{"compound": "defect complex of C_O and H near the interface of amorphous HfO2 on amorphous InGaZnO4", "system": "within non-crystalline InGaZnO4, 1.0 Å from interface no. 2", "method": "HSE06", "remark": "one site in one model; this method missed its lab check", "isotropic C-13 hyperfine coupling of the atom with the most spin (charge state +2) [MHz]": 60.6}
{"compound": "interstitial H atom close to the interface between SiO2 and 4H-SiC(1-100)", "system": "1.8 Å deep in the amorphous SiO2 measured from interface #2, number of O bonds 1 for charge +1 e and 1 for charge -1 e", "method": "HSE06", "remark": "one site in one model; involves a charge that breaks a bond of the interface's own; the H stays a proton, with its electrons on the stack's own atoms; this method missed its lab check", "isotropic C-13 hyperfine coupling of the atom with the most spin (charge state 0) [MHz]": 103.0}
{"compound": "vacancy on the Si site near the Al2O3-on-4H-SiC(0001) interface", "system": "Al2O3/4H-SiC(0001) (Si face) interface 1, site in the 4H-SiC 5.9 Å from the interface, 4 C neighbours", "method": "HSE06", "remark": "one site in one model; this method missed its lab check", "isotropic C-13 hyperfine coupling of the atom with the most spin (charge state -1) [MHz]": 42.7}